Calculated properties

binary-encounter-Bethe (BEB) theory on G0W0 levels//ωB97X-D3(BJ) run on gaseous WF5(OtBu), name: (tert-butoxo)pentafluorotungsten (remark: not checked against measurements) finished: peak total electron-impact ionization cross section = 21.7 Å², electron energy at the peak of the ionization cross section = 97 eV
LAK on r2SCAN geometries run on amorphous In-Zn oxide (In:Zn = 1:2), O atom (bonded to 4 In; 2.54 Å from the defect) at an O vacancy (charge +2; the missing O was bonded to 3 In and 1 Zn; nearest metals In at 2.2 Å, Zn at 2.2 Å, In at 2.5 Å, In at 2.5 Å and Zn at 3.2 Å) (remark: such values missed their lab check; a learned potential made the glass; includes a lasting rearrangement of the glass; the sign means little, as η is near 1) finished: quadrupole coupling C_Q of ¹⁷O = -1.68 MHz
HSE run on sphalerite-type cadmium telluride, Sn dopant on a Cd site finished: distance from the Sn atom to its nearest neighbour, Te (charge +2) = 2.79 Å, displacement of the Sn atom from the lattice site (charge +2) = 0.01 Å, distance from the Sn atom to its nearest neighbour, Te (charge +1) = 2.89 Å, displacement of the Sn atom from the lattice site (charge +1) = 0.03 Å
rev-vdW-DF2 run on α-cristobalite SiO₂(101) surface with 4.9 single silanol groups per nm², band of the bend of OH bonded to Hf and Si (one mode per cell) at the reacting site before the step O-HfCl3* + O → O-HfOCl2* + Cl (earlier: HfCl4 binds at O-H and loses Cl as HCl), 1.6 nm² per periodic cell (remark: not checked against measurements) finished: infrared intensity (per cell, field normal to the surface) = 110 km/mol
G0W0@ωB97X-D3(BJ)//ωB97X-D3(BJ) run on gaseous SnCl2(OiPr), name: dichloro(isopropoxo)tin (remark: not checked against measurements) finished: binding energy of occupied level 13 (counted from the highest, with levels of like energy grouped) = 13.6 eV, binding energy of occupied level 14 (counted from the highest, with levels of like energy grouped) = 13.7 eV, binding energy of occupied level 15 (counted from the highest, with levels of like energy grouped) = 14.2 eV, binding energy of occupied level 16 (counted from the highest, with levels of like energy grouped) = 14.9 eV, binding energy of occupied level 17 (counted from the highest, with levels of like energy grouped) = 15.1 eV, binding energy of occupied level 18 (counted from the highest, with levels of like energy grouped) = 15.6 eV
HSE06 (relaxed in HSE06) run on interstitial O₂ molecule in a-InGaO with In:Ga = 1:5, void-adjacent site where it sits as triplet O₂ in charge state 0, neither O bonded to a metal (remark: a learned potential made the glass; not checked against measurements, and a related check on crystals missed; one site in one model) finished: transition level below conduction band (0/-2) = 1.08 eV, transition level below conduction band (0/-1) = 1.42 eV
LAK on r2SCAN geometries run on In₂O₃ in the amorphous phase, O atom (bonded to 4 In; 3.10 Å from the defect) at interstitial H (charge -1; as a hydroxyl; nearest metals In at 2.5 Å, In at 2.7 Å, In at 2.9 Å, In at 2.9 Å and In at 3.1 Å) (remark: such values missed their lab check; a learned potential made the glass; the structure isn't a minimum in HSE06; it may ionize in a larger cell; metals trap two of the electrons, and in HSE06 such forms are almost never as stable as charge +1) finished: quadrupole coupling C_Q of ¹⁷O = -2.88 MHz
HISS run on ordered Hf₀.₅Zr₀.₅O₂ [Pc], defect pair of a C dopant on an O site and an interstitial H atom, on the O sublattice with 2 Hf and 2 Zr neighbours, average bond length 2.19 Å, total magnetization 1 μB for q = 0 and 0 μB for q = -1, in a metastable structure at q = 0 (remark: one charge is never the lowest (negative U); the host also self-traps holes; from an extrapolated curve; such barriers missed their lab check, and real ones can be far lower) finished: classical capture barrier from the configuration-coordinate curves (hole capture at charge -1) = 1.20 eV
r2SCAN+rVV10 run on otherwise clean (110)-oriented AlAs surface, reaction Al(CH3)2* → AlCH3* + CH3(g) (desorption of a radical) at a surface As atom, in-plane supercell area 1.36 nm² finished: length of the Al-C bond before it breaks = 1.95 Å
LDA run on w-AlN:Y with Y at 33.3% of cation sites, (0001) layer under equibiaxial strain of -2%, one Al₃₂Y₁₆N₄₈ special quasi-random cell, domain-wall-free polarity inversion through the h-BN-like layered structure (remark: not checked against measurements) finished: switching barrier = 423.9 meV per formula unit, energy of the reversed state relative to the start, with the dopants left in place = 2.3 meV per formula unit
CCSD(T)//ωB97X-D3(BJ) run on the gas-phase dissociative electron attachment e⁻ + VEtCl3 → VCl3 + C2H5⁻ (remark: not checked against measurements; some of this molecule's thresholds have a large triples correction) finished: thermochemical threshold energy at 0 K = 2.13 eV
rev-vdW-DF2 run on Mo((CH₃)₃CN)2 adsorbed on a (110)-oriented, silicon-terminated Mo₅Si₃ substrate finished: net Bader charge on the adsorbate = -1.06 e, work function change on adsorption (one adsorbate per 1.68 nm²) = -0.77 eV, highest harmonic wavenumber of the adsorbate = 3026 cm-1